r2SCAN run on Cd3HgTe4 (Pm-3m) finished: mean density of states in a window of roughly ±0.2 eV centred on E_F = 0.376 states/eV per atom
HSE06 run on hexagonal ScPdNiGa (P6₃mc) finished: calculated energy band gap = 0.00 eV
GFN1-xTB (tight binding) run on hexagonal TiS (P6̄m2), at 16 GPa finished: calculated energy band gap = 0.00 eV
r2SCAN+rVV10 run on monoclinic Bi₃GaS₃Te₃ (Pm) finished: average volume per atom = 29.8 Å^3/atom
r2SCAN run on orthorhombic MnCoPt₆Ni (Fmm2) finished: mean density of states in a window of roughly ±0.2 eV centred on E_F = 0.710 states/eV per atom, spin polarisation near the Fermi level = -12.19 %, maximum local spin moment = 3.918 Bohr magnetons
r2SCAN+rVV10 run on tetragonal MnNi₁₄Sn (P4/mmm) (remark: doubtful: it includes the strain energy of another functional's geometry) finished: E_form = -0.05 eV atom⁻¹
HSE06 run on Cs4BiPO5 (Cm) finished: calculated smallest valence-to-conduction band gap at the same k-point = 2.708 eV, 50th-percentile optical transition energy = 8.600 eV
WC run on hexagonal Hf₂TaB₆ (P6/mmm) finished: E_form = -0.95 eV atom⁻¹
GAM run on tetragonal Cu₂CdGeTe₄ (I4̄2m) finished: average volume per atom = 31.6 Å^3/atom
r2SCAN+D3(BJ) run on monoclinic MgGeO₃ (P2₁/m), -1.5% uniaxial strain along [010] finished: hole effective mass (harmonic mean over directions) = 3.571 m0, total energy per atom referenced to zero strain = 2.721 meV atom⁻¹, axial stress under uniaxial loading (tensile positive) = -4.793 GPa
r2SCAN run on tetragonal Sc₂Cu₂Ga (P4/mbm), +2.4% uniaxial strain along [110] (remark: doubtful) finished: mean density of states in a window of roughly ±0.2 eV centred on E_F = 0.672 states/eV per atom, total energy per atom referenced to zero strain = 3.325 meV atom⁻¹
rVV10 run on SbS (C2/m) finished: average Sb-site bond length (3 nearest neighbors) = 2.720 Å
evGW0@r2SCAN run on monoclinic C₂H₁₂F₆N₂Si (C2/c) finished: calculated energy band gap = 11.73 eV
MACE-MPA-0 (machine-learned potential) run on Pb2Ag2Bi2Se3S3 (Pm) finished: E_form = -0.33 eV atom⁻¹
B1WC run on rhombohedral Ba₃ZnSe₄ (R3̄c), -0.8% uniaxial strain along [0001] finished: calculated smallest valence-to-conduction band gap at the same k-point = 2.841 eV, 50th-percentile optical transition energy = 6.597 eV
rSCAN run on tetragonal CrAu₆In (P4/mmm), spins ferromagnetic finished: total magnetic moment per atom = 0.55 μB per atom